DFT results

When tetragonal B$_{2}$PAs in I$\bar{4}$2d is calculated with r²SCAN, the formation energy is -0.29 eV/atom.
When HfIrAl2 in Cmcm is calculated with HSE (remark: doubtful: it includes the strain energy of another functional's geometry), the formation energy is -0.90 eV/atom.
When tetragonal PdAuIn$_{2}$ in P4/mmm is calculated with r²SCAN, the formation energy is -0.33 eV/atom.
We ran GGA-PBEsol on Al5PAsSb3 in Imm2 and found that its formation energy is -0.23 eV/atom.
We ran SevenNet-0 (machine-learned potential) on monoclinic Hf$_{5}$ZrFe$_{2}$ in Cm and found that its formation energy is -0.18 eV/atom.
We ran GGA-PBEsol on monoclinic TiSiNbGe$_{3}$ in C2 and found that its formation energy is -0.51 eV/atom.
When tetragonal PdIn$_{4}$ in P4/nbm is calculated with LDA (remark: doubtful: it includes the strain energy of another functional's geometry), the formation energy is -0.23 eV/atom.
We ran r²SCAN on tetragonal In$_{2}$Sb$_{4}$O$_{8}$BrCl in I4/mmm and found that its formation energy is -1.52 eV/atom.
When rhombohedral K$_{2}$HF in R$\bar{3}$m is calculated with HSE, the formation energy is -1.50 eV/atom.
When orthorhombic Cu$_{10}$Hg$_{4}$AlGa in Cmmm is calculated with mBEEF (remark: doubtful: it includes the strain energy of another functional's geometry), the formation energy is 0.01 eV/atom.
When hexagonal MgIrP in P$\bar{6}$2m is calculated with GGA-PBEsol, the formation energy is -0.64 eV/atom.
When monoclinic PtNiGa in C2/m is calculated with HSE (remark: doubtful: it includes the strain energy of another functional's geometry), the formation energy is -0.58 eV/atom.